{"compound": "SnGe5C2", "space_group": "Cm", "system": "B substituting for C (next to 4 Ge), 1 in 8", "method": "GGA-PBEsol", "remark": "doubtful: it relaxed to a cell whose proportions differ from the given one's by over 8%", "electronic density of states near the Fermi level (within about 0.4 eV) [states/eV per atom]": 0.081}
{"compound": "cubic MgSe4Zn3", "space_group": "No. 215", "system": "substitutional P impurity at the Se site, site fraction 1/16", "method": "HSE", "remark": "doubtful: it includes the strain energy of another functional's geometry", "substitution energy E_sub [eV]": 2.92}
{"compound": "Ga2PAs", "system": "(110) film, about 10 Å thick, with N for the outermost As", "method": "HISS", "remark": "doubtful: the cells may differ in a second way, such as a distortion that only some of them made, so their differences needn't come from the stated change", "theoretical Eg [eV]": 1.07}
{"compound": "trigonal Ba2Fe2O9SnSr", "space_group": "No. 164", "method": "GGA-PBEsol", "net magnetization [μB per atom]": 0.52}